r2SCAN+rVV10 gives the band of the antisymmetric Mo-Cl stretch of Cl bonded to Mo (the higher in wavenumber of 2 such; one mode per cell) at the reacting site before the step O-MoCl4* + AlMe3 → O-MoMeCl3* + AlMe2Cl (earlier: MoCl5 binds at O-H and loses Cl as HCl) on α-cristobalite SiO₂(101) with a single-silanol density of 4.9 nm⁻² (supercell cross-section 1.6 nm²) (remark: such values missed their lab check in r2SCAN+rVV10) a harmonic frequency of 434 cm^-1.